Computed values

According to band alignment in G0W0 (on r2SCAN's bands), the Ti4Ga2NaKO12(001) surface in P-1, triclinic has an ionisation energy by G0W0 at the most stable face of 5.70 eV and an electron affinity by G0W0 at the most stable face of 0.26 eV.
At the r2SCAN level, the (010) surface of ErScNi in Pmc21 (no spin) shows a work function of 2.81 eV.
At the r2SCAN+rVV10 level, DyH2Cl in P-3m1 shows an energy of formation of -1.45 eV per atom.
At the r2SCAN+rVV10 level, the InYP2(11-22) surface in P3m1, trigonal shows a surface energy of 0.98 J/m².
At the r2SCAN+U level, NiKO2 in I-42d, tetragonal shows a net moment of 0.00 μB per atom.
According to r2SCAN, Cr8Y7O24 in Pm, monoclinic has a density of 5.53 g/cm³, an energy above competing phases of 37 meV/atom and a cohesive energy of 6.24 eV/atom.
At the r2SCAN+rVV10, against HSE06's band edges level, interstitial hydrogen (H_i) in GaBe2CuTe4 in I-42m, tetragonal shows a defect's donor level, below the conduction-band bottom of 1.08 eV, a defect's acceptor level, above the valence-band top of 0.52 eV, a defect's deepest level, from the nearer band edge of 0.52 eV and a formation energy of interstitial H⁺ at the valence-band top of 1.54 eV.
At the r2SCAN+rVV10 level, SnAg2Ca6Cs2Sb3 in P4mm, tetragonal shows a bulk modulus of 28 GPa.
At the HSE06 level, BaSi3O7 in P21/c, monoclinic shows an energy of formation of -3.00 eV per atom.
According to r2SCAN, the Cu2AgO4(11-1) surface in P21/c, monoclinic has a work function of 5.96 eV.
At the r2SCAN level, ZnH2 (zinc hydride) in I-42d, tetragonal shows a computed least direct gap of 4.64 eV.
At the PBEsol level, SrIr4Al2Si2 in P4/mmm shows a volume of 15.6 Å³ per atom.
At the r2SCAN level, W3TiLiSi8N16 in P63/mmc, hexagonal shows an energy above competing phases of 96 meV/atom and a cohesive energy of 6.08 eV/atom.
At the r2SCAN level, Hg7Pd3 in P21/m, monoclinic shows a shear modulus of 21 GPa and a Young's modulus of 57 GPa.
At the HSE06 level, Ba2Pb4O2H2S5 in R-3m, rhombohedral shows a computed least direct gap of 1.41 eV.
At the r2SCAN level, PtCa2Si3 in Fmmm, orthorhombic shows a density of 4.79 g/cm³, an energy above competing phases of 7 meV/atom, a cohesive energy of 4.82 eV/atom and a states at Fermi level of 0.33 per eV per atom.